DFT results

Within r2SCAN+rVV10, H$_{2}$O$_{2}$ on the aminated (001) surface of monoclinic HfO$_{2}$, carrying 3.8 bridging NH$_{2}$ and 3.8 bridging OH groups per nm² (molecular adsorption, coverage 0.95 nm⁻²) (remark: the surface is metastable, as it has a lower form) is found to have a deformation energy of the surface of 0.16 eV, a deformation energy of the adsorbate of 0.09 eV, an interaction energy of the deformed adsorbate and surface of -1.36 eV, a nonlocal dispersion term of the adsorption energy of -0.23 eV, a zero-point energy change on adsorption of 0.07 eV and a highest harmonic wavenumber of the adsorbate of 3548 cm-1.

An O atom (bonded to 2 Ga; 2.33 Å from the defect) at an O vacancy with one H 2.5 Å away (charge -1; as H on metal; the missing O was bonded to 3 In; the metals nearest to the vacant site are In at 1.6 Å, In at 1.9 Å, In at 2.2 Å, Ga at 3.2 Å and In at 3.5 Å) in amorphous In-Ga oxide (In:Ga = 1:1) was studied in DFT (r2SCAN) (remark: not checked against measurements; a learned potential made the glass; metals trap two of the electrons, and in HSE06 such forms are almost never as stable as charge +1; without the cell's charged background, about 0.2 eV higher per unit of positive charge; with the core hole its sign may differ), where its initial-state O 1s binding-energy shift (relative to its element's mean in the defect-free film) equals -0.62 eV and its initial-state O 1s binding-energy shift (relative to the same atom without the defect) equals -0.32 eV.

Within DFT (r2SCAN), diffusion of the pair of substitutional Cu and a vacancy on Si sites along the coincidence interface of tetragonal MoSi2(110) with Ti-terminated TiN(111) (4:9 lattice match, 0.1° rotation, strains of 0.9% and 0.6% in TiN) (remark: this method missed its lab check; an idealized interface) is found to have a segregation energy from the same defect in bulk MoSi2 (negative if bound) of -1.23 eV.

An O atom (bonded to 1 In and 2 Zn; 1.79 Å from the defect) at interstitial H (charge -1; as a hydroxyl; nearest metals Zn at 2.5 Å, In at 2.6 Å, In at 2.6 Å, Zn at 2.7 Å and In at 2.9 Å) in indium zinc oxide (amorphous, 2 In per 1 Zn) was studied in DFT (r2SCAN) (remark: not checked against measurements; a learned potential made the glass; it may ionize in a larger cell; metals trap two of the electrons, and in HSE06 such forms are almost never as stable as charge +1; includes a lasting rearrangement of the glass; without the cell's charged background, about 0.2 eV higher per unit of positive charge; with the core hole its sign may differ), where its initial-state O 1s binding-energy shift (relative to its element's mean in the defect-free film) equals 0.12 eV and its initial-state O 1s binding-energy shift (relative to the same atom without the defect) equals 0.40 eV.

F atom transfer from adsorbed CH$_{3}$F to the Si-terminated Mo$_{5}$Si$_{3}$(110) surface, leaving CH$_{3}$* was studied in RPBE//rev-vdW-DF2 (remark: not checked against measurements), where its reaction energy (each species adsorbed separately) equals -1.70 eV.

Within HISS + transition-state theory with r2SCAN prefactors, interstitial H in amorphous In-Ga-Zn oxide (In:Ga:Zn = 1:4:1) (174-atom sample no. 8) (remark: a learned potential made the glass; the activation energy is too high, to judge by measurements) is found to have a log10 of the defect's diffusivity in cm²/s (charge +1, at 100 °C) of -21.4, a log10 of the defect's diffusivity in cm²/s (charge +1, at 200 °C) of -17.0 and a log10 of the defect's diffusivity in cm²/s (charge +1, at 300 °C) of -14.2.

Within r2SCAN+rVV10, the reaction PHC(CH3)3* → PH* + H* + CH2C(CH3)2(g) (β-hydride elimination; the group's β H atom goes to a surface P atom that is bonded to its site) at two bonded surface atoms (Ga-PHC(CH3)3 and P-H) on GaP (110) surface, otherwise clean (1.25 nm² slab cell) is found to have a length of the new H-P bond in the product of 1.42 Å.

Within ωB97M-V//r2SCAN+rVV10, the etch reaction PbF2(s) + 2 C2H6(g) → Pb(C2H5)2(g) + 2 HF(g) of PbF$_{2}$ (bulk) (space group Fm-3m) (remark: only r2SCAN+rVV10 has a lab check's verdict) is found to have an overall reaction energy per atom removed of 5.56 eV.

hexagonal AuSn (space group P6$_{3}$/mmc, hexagonal) (NiAs structure, sheared on the (0001) plane in the [2$\bar{1}$$\bar{1}$0] direction, all other stresses zero) was studied in DFT (r2SCAN), where its strain normal to the plane (at 1.4% shear strain) equals 0.0 %, its strain normal to the plane (at 3.5% shear strain) equals 0.0 %, its strain normal to the plane (at 7% shear strain) equals 0.1 %, its strain normal to the plane (at 10.5% shear strain) equals 0.4 % and its strain normal to the plane (at 14% shear strain) equals 0.9 %.

Within RPBE ΔSCF on r2SCAN+rVV10 geometries, an N atom (bonded to 3 H, and to W of the surface) of intact adsorbed NH3 on clean W(110) surface (0.88 nm⁻² coverage) (remark: its lab check passed, but had no case like this) is found to have a core-level N 1s binding energy (from the Fermi level, calibrated to one measured line) of 400.18 eV.

The ($\mathrm{Pt_{Si}}$–$\mathrm{In_{Si}}$) defect complex in Si (total magnetization (μB): 0 for q = +1, 1 for q = 0) was studied in DFT (r2SCAN), where its mass-weighted displacement ΔQ between the charge states (+1/0) equals 2.63 amu^½ Å and its largest displacement of an atom between the charge states (+1/0) equals 0.14 Å.

An O atom (bonded to 1 In and 2 Zn; to 1 In and 3 Zn without the defect; 1.50 Å from the defect) at an O vacancy holding two H (charge +2; as one H on metal and a hydroxyl; the missing O was bonded to 4 Zn; nearest metals Zn at 1.7 Å, Zn at 2.0 Å, Zn at 2.2 Å, Zn at 2.6 Å and In at 3.1 Å) in indium zinc oxide (amorphous, 1 In per 5 Zn) was studied in LAK on r2SCAN geometries (remark: such values missed their lab check; a learned potential made the glass; includes a lasting rearrangement of the glass), where its quadrupole coupling C_Q of ¹⁷O equals 2.03 MHz.

A Ti atom (in C6H15O3Ti; bonded to 3 O, and to 2 O of the surface) of the adsorbed product of the step O-H* + Ti(OEt)4 → O-Ti(OEt)3* + EtOH on OH-terminated anatase TiO$_{2}$(001) (4.7 terminal OH nm⁻²) (0.78 nm⁻² coverage) was studied in PBEsol ΔSCF on r2SCAN+rVV10 geometries (remark: its lab check passed, but had no case like this; the real surface's full reconstruction is left out; its calibration, in a metal, may not carry over; the product may have lower forms; less sure for a transition metal in a compound), where its core-level Ti 2p3/2 binding energy (from the vacuum level of the adsorbate-free surface, calibrated to one measured line) equals 462.53 eV.

Within r2SCAN ΔSCF on r2SCAN+rVV10 geometries, a C atom (in C14H18Ru; bonded to 3 H and C; one of 2 alike) of reacted Ru(EtCp)2 (rearranged) on clean Ru(0001) surface (0.99 nm⁻² coverage) (remark: not checked against measurements; other products may be lower) is found to have an initial-state part of the C 1s shift (relative to C bonded to 3 H and C in gaseous Ru(EtCp)2, after adding the adsorbate-free surface's work function) of 1.48 eV.

The ($\mathrm{Hf_{Al}}$–$\mathrm{Be_{Al}}$) defect complex in AlN (charge 0, atom: Be with 4 N at 1.79 to 1.91 Å, part of the defect) was studied in r2SCAN ΔSCF (remark: such values missed their lab check, which had only other elements), where its core-level Be 1s binding-energy shift (relative to Be on Al's site at charge -1) equals 0.63 eV.

Cl adsorbed on clean Pd(111), coverage 3.8 nm⁻² (lateral cell area of 0.79 nm²) was studied in RPBE//r2SCAN+rVV10 (remark: its electronic state is in doubt; r2SCAN+rVV10 missed its lab check on level shifts; r2SCAN+rVV10's magnetism here may be an artefact), where its work function equals 5.33 eV and its change in work function from the unmodified surface equals 0.30 eV.